Simulation summary

ordered HfSe1.5Te0.5 (space group P-3m1) (ordered P-3m1 structure with 12% unlike-atom pairs) was studied in rev-vdW-DF2, where its DOS within ~0.4 eV of EF equals 0.164 states/eV per atom.

Within MACE-MPA-0 (machine-learned potential), MgAs2O5 (space group Cmcm) (remark: without LO-TO splitting) is found to have a top zone-centre optical mode of 678 cm-1.